DFT results

PBEsol gives BaY in P-6m2 an electrons' mean free path at 300 K of 1.626 nm.

r2SCAN gives Ag2MnGeS4 in I-4 a lattice constant a of 5.734 Å, a lattice constant c of 10.74 Å, a density of 4.436 g/cm³ and a mean distance to the nearest neighbour of 2.336 Å.

PBEsol gives Ag₂Al₂Se₃Te in C2 (-3% (001) biaxial strain) (remark: doubtful) a mean electronic relative permittivity of 7.932 and a long-wavelength refractive index (mean over directions) of 2.816.

r2SCAN predicts that HfMgAl2 in P4/mmm has a resistivity at 300 K of 7.4 μΩ cm.

TASK gives Cd₂C in Fm-3m a density of states within about 0.4 eV of the Fermi level of 0.087 states/eV per atom.

r2SCAN gives SrBaO₄ in C2 (at the lattice parameters of SrCaO₄) (remark: without LO-TO splitting) a highest zone-center phonon of 1032 cm-1.

LDA gives Ta2GeSi3 in C2 (remark: doubtful: it includes the strain energy of another functional's geometry) a formation energy of -0.44 eV/atom.

r²SCAN+D3(BJ)-ATM gives Na7SbO6 in R3 a volume of 12.7 Å³/atom.

r2SCAN predicts that GaAlSb2 in R3m has a longitudinal speed of sound in a polycrystal of 4.513 km/s, a transverse speed of sound in a polycrystal of 2.612 km/s and an elastic Debye temperature of 280.2 K.

PBEsol gives IrCuAl₂ in P6₃mc a lowest optical phonon at the zone centre (negative if imaginary) of 59.49 cm⁻¹, a resistivity from phonons at 300 K (in the basal plane) of 12.10 μΩ cm, a resistivity from phonons at 300 K (along c) of 18.92 μΩ cm, an electron-phonon coupling constant λ of 0.406 and an electrons' mean free path at 300 K of 8.523 nm.

HSEsol+SOC gives InAl₄BAs₆ in P3m1 (remark: doubtful: the gap is so narrow that the bands may be crossed or inverted) a calculated smallest direct gap of 0.057 eV.

LDA predicts that Hf3NbCN3 in Pm-3m has a formation energy of -1.71 eV/atom.

HSE06 gives BaBi₂Al₂O₇ in R32 (-0.75% (0001) biaxial strain) a calculated band gap of 4.62 eV.

r²SCAN+SOC gives Mg₄AuCu₃ in P4/mmm a density of states within about 0.2 eV of the Fermi level of 0.278 states/eV per atom.

r²SCAN+D3(BJ)-ATM predicts that CsCl-type VRu (+2% (110) biaxial strain) has a density of states within about 0.2 eV of the Fermi level of 1.595 states/eV per atom, a mean Fermi velocity of 3.049 10⁵ m/s, an energy relative to the unstrained cell of 12.67 meV/atom and a mean in-plane stress, positive in tension of 7.219 GPa.

r2SCAN gives ScIn₂N₃ in Immm a calculated band gap of 1.26 eV.

r2SCAN predicts that Be₃Zn₅S₇Se in P3m1 (remark: doubtful) has a mean lattice thermal conductivity at 300 K of 12.45 W/(m K).

r2SCAN predicts that In₂B₄As₃Bi₃ in P3m1 has a density of 7.061 g/cm³, a mean distance to the nearest neighbour of 2.314 Å, a lattice constant a of 3.942 Å, a lattice constant c of 19.66 Å and a mean distance from the Bi site to its first shell of neighbours of 2.402 Å.

LDA gives RuPd₃ in Pm-3m a formation energy of 0.20 eV/atom.

r²SCAN+SOC predicts that Si2CGe in P3m1 (+2.4% biaxial strain in the (0001) plane) has a volume of 15.8 Å³/atom.

PBEsol+SOC predicts that InTe-II (shear strain of +4.5% between the [001] and [110] directions) has a lowest optical phonon at the zone centre (negative if imaginary) of 86.56 cm⁻¹.

BLYP gives Cd₅S₄Se in I-4 (remark: doubtful: it includes the strain energy of another functional's geometry) a formation energy of -0.66 eV/atom.

PBEsol predicts that In3Al3P5As in Cm has an electron effective mass of 0.26 m_e.

GAM predicts that Al₂PN in P4/mmm has a density of states within about 0.4 eV of the Fermi level of 0.181 states/eV per atom.